{"compound": "BaIn₂ intermetallic", "space_group": "#191", "method": "HSE06 hybrid DFT", "Debye temperature ΘD from the average sound velocity [K]": 194.3}
{"compound": "Mg2LiInS4", "space_group": "I-42m", "method": "DFT (PBEsol)", "Debye temperature ΘD from the average sound velocity [K]": 294.3}
{"compound": "K₂H₂S", "space_group": "#139", "method": "DFT (PBEsol)", "Debye temperature ΘD from the average sound velocity [K]": 272.5}
{"compound": "Li2SnGeSe3S", "space_group": "Cm", "method": "SevenNet-l3i5 (machine-learned potential)", "Debye temperature ΘD from the average sound velocity [K]": 185.0}
{"compound": "InBiO4", "space_group": "C2/c", "method": "DFT (PBEsol)", "Debye temperature ΘD from the average sound velocity [K]": 344.9}
{"compound": "scandium indium gallium nitride (Sc₆InGaN₈)", "space_group": "#160", "method": "DFT (PBEsol)", "Debye temperature ΘD from the average sound velocity [K]": 731.2}
{"compound": "lithium beryllium phosphide (LiBeP)", "space_group": "#166", "method": "DFT (PBEsol)", "Debye temperature ΘD from the average sound velocity [K]": 731.7}
{"compound": "TiIr₂Ga intermetallic", "space_group": "#139", "method": "DFT (PBEsol)", "Debye temperature ΘD from the average sound velocity [K]": 381.3}
{"compound": "B₂AsP", "space_group": "#115", "method": "r2SCAN meta-GGA", "Debye temperature ΘD from the average sound velocity [K]": 850.1}
{"compound": "RhPd₂Sn intermetallic", "space_group": "#123", "method": "DFT (PBEsol)", "Debye temperature ΘD from the average sound velocity [K]": 318.8}
{"compound": "strontium gold fluoride (SrAuF₅)", "space_group": "#2", "method": "HSE06 hybrid DFT", "Debye temperature ΘD from the average sound velocity [K]": 184.0}
{"compound": "MgZnGeSe4", "space_group": "I-4", "method": "r2SCAN meta-GGA", "Debye temperature ΘD from the average sound velocity [K]": 247.9}